Computed values

When GdFeO3-type YTiO$_3$ is calculated with HSEsol (remark: the highest polar mode's), the TO phonon at Γ is 568 cm⁻¹. When delafossite CuCrO$_2$ is calculated with BLYP (remark: the highest polar mode's), the TO phonon at Γ is 621 cm⁻¹. We ran PBE0 on sulvanite Cu$_3$VS$_4$ (remark: the highest polar mode's) and found that its TO phonon at Γ is 465 cm⁻¹. We ran HSE06+D3 on YAG (Y3Al5O12) in Ia-3d (remark: the highest polar mode's) and found that its TO phonon at Γ is 814 cm⁻¹.